| formula | space group | system | method | remark | result |
|---|---|---|---|---|---|
| monoclinic ordered LiZnAs0.75P0.25 | Cm, No. 8 | - | r2SCAN | - | V/N 16.2 A^3/atom |
| cubic CrCu3 | Fm-3m, No. 225 | - | r2SCAN | not the ground state | formation energy from the elements 0.19 eV/atom |
| VFe | P21/m | - | revTPSS | not the ground state | computed band gap 0.00 eV |
| V3N | P6322 | - | r2SCAN | - | formation energy from the elements -0.77 eV/atom |
| tetragonal Ba2HfSe4 | I4/mmm, No. 139 | - | r2SCAN | - | V/N 31.3 A^3/atom |
| tetragonal Y3ZnAl2 | P4/mmm, No. 123 | - | PBEsol | - | K0 68 GPa |
| hexagonal Ni2Co3Pd | P-6m2, No. 187 | -1.5% (11-20) biaxial strain, out-of-plane dimension fixed | r2SCAN | - | lowest Γ-point phonon frequency excluding acoustic modes (imaginary reported as negative) 68.91 1/cm |
| monoclinic BiSb3SeTe5 | Cm, No. 8 | - | SevenNet-0+D3(BJ) (machine-learned potential) | - | V/N 31.1 A^3/atom |